Q: What does DFT-LDA give for 1T-PtSSe (remark: doubtful)?
A: The density of states within about 0.2 eV of the Fermi level is 0.165 states/eV per atom.

Q: What does revPBE give for Y2AlInN4 [Pmm2] (remark: doubtful: the cell and its end members may not have kept one structure)?
A: The energy of mixing from Y3InN4 and Al3InN4 in the Pmmm structure is 101.5 meV/atom.

Task: estimate the HSE06@PBE result for GeSi2(010) surface [Imma] (17.5-Å-thick slab passivated with hydrogen).
Answer: calculated band gap 1.29 eV

Q: What does optB88-vdW give for Cr [Im-3m]?
A: The density of states within about 0.2 eV of the Fermi level is 0.709 states/eV per atom and the mean Fermi velocity is 5.426 10⁵ m/s.